* vanadium indium aluminum oxide VIn2AlO6 (R3), neutral v_In defect (site 2 of 2), 40-atom supercell, referenced to the pure elements: PBEsol formation energy 0.36 eV
* NbMoSeTe3 (P3m1), neutral Mo_Se defect, 24-atom supercell, referenced to the pure elements: rVV10 formation energy 4.15 eV
* Rh3IrGe4 (Pm), neutral Rh-on-Ge antisite (site 4 of 4), 32-atom cell, from the pure elements: PET-OMAD-S (machine-learned potential) formation energy 2.83 eV
* gadolinium indium oxide Gd3InO6 (Cmc21), neutral In_Gd defect (site 1 of 2), 40-atom supercell, referenced to the pure elements: r2SCAN (remark: doubtful: it includes the strain energy of another functional's geometry) formation energy 5.59 eV
* Ge5Si5C2 (P1), neutral Li_i defect, 48-atom supercell, referenced to the pure elements: PET-OMAD-S (machine-learned potential) formation energy -0.34 eV
* Te2Se (R3m), neutral Se_Te defect (3-fold site), in the tellurium-rich limit, using a cell of 48 atoms: TM (remark: doubtful: it includes the strain energy of another functional's geometry) formation energy -0.10 eV
* ScAl2N3 (P3m1), neutral Al vacancy (site 2 of 4), 48-atom cell, from the pure elements: r2SCAN formation energy 8.64 eV
* In3PAs2 (P-3m1), neutral V_P defect, 24-atom supercell, referenced to the pure elements: r2SCAN (remark: doubtful: it includes the strain energy of another functional's geometry) formation energy 0.43 eV
* SnPt2S2Se4 (Cm), neutral Se vacancy (site 1 of 4), 36-atom cell, from the pure elements: r2SCAN+D3(BJ) formation energy 2.19 eV
* W3MoS6Se2 (P-6m2), neutral S_i defect, 36-atom supercell, referenced to the pure elements: r2SCAN (remark: doubtful: it includes the strain energy of another functional's geometry) formation energy 1.53 eV
* hafnium niobium tungsten carbide Hf2Nb2WC5 (R3m), neutral V_Nb defect (site 1 of 2), 40-atom supercell, referenced to the pure elements: PBEsol formation energy 6.11 eV
* Ga3Al2P3Sb2 (Cm), neutral Cu_i defect, 30-atom supercell, referenced to the pure elements: HSE06 (remark: doubtful: it includes the strain energy of another functional's geometry) formation energy 1.87 eV